compound  symmetry  system  functional  remark  calculated band gap [eV]
Ca2CuAuZn4Sn2  Amm2  -  HISS+SOC  -  0.00
LaCuSb  No. 187  using the LaPtSb cell parameters  LDA (VWN)  -  0.00
Nb3IrPd2  No. 123  -  r²SCAN  -  0.00
SrBi2S6  P-31m  +1% uniaxial strain along [1-100]  HSE  -  0.76
HfPb2GeO8  No. 35  -  MGGAC  -  1.19
ordered Ga0.5Al0.5P0.5Sb0.5  No. 115  at 3 GPa  MN15  -  2.23
Cs3KRb2Au3F3  No. 8  -  r²SCAN  -  1.49
AgPCO  No. 11  -  HSE06+D3  -  2.96
Na3LuCl6  No. 146  -  GGA-PBEsol  -  5.36
Na2HgSiS4  No. 121  using the Na2HgSiSe4 cell parameters  GGA-PBEsol  -  0.76
Al6PAs4Sb  No. 156  using the Ga6PAs4Sb cell parameters  HISS  -  1.42
Sc2GaAlN4  P2/m  -  HSE  -  2.27
CsGeTeS2  P1  -  HSE  -  2.11
MnNi2  No. 12  -  GGA-PBEsol  not the ground state  0.00
MgAl2O4  Imma  on the lattice of MgGa2O4  MN12-SX  -  6.22
Rh5Cu  P4/mmm  at 16 GPa  HSE  -  0.00